Computed values

Compound, Space group, Case, Method, Result
ZrTeS4, P2/m, -, r²SCAN+rVV10, theoretical minimum direct band gap 1.243 eV
CuCdPt2, #99, -, GGA-PBEsol, "near-Fermi-level density of states (DOS, window half-width ≈ 0.2 eV) 0.490 states/eV per atom; mean magnitude of the group velocity on the Fermi surface 6.648 10⁵ m/s; Voigt–Reuss–Hill shear modulus 60.27 GPa; modulus of elasticity (Hill average) 162.9 GPa; C11 293.0 GPa; C12 106.6 GPa"
MoW2Nb3, #10, -, WC, theoretical band gap Eg 0.0 eV
CuSi2P3, #44, 9 GPa, PBE0, theoretical minimum direct band gap 0.842 eV
VTaBa2N6, #38, -, r2SCAN meta-GGA, density ρ 5.873 g/cm^3; nearest-neighbor distance averaged over all atoms 1.844 Å; unit cell dimension a 5.895 Å; lattice constant b 4.308 Å; lattice parameter c 13.15 Å; average bond length from V to its 4 closest atoms 1.820 Å
HfZrRu2Sb2, P-4m2, +2.4% uniaxial strain along [110], HSE06 hybrid DFT, average volume per atom 21 A^3/atom
Zn2HgCd3Se6, #156, -, optB88-vdW, formation energy -0.6 eV/atom
Li2NaSe3S6, #44, -, HSE06 hybrid DFT, formation energy -0.4 eV/atom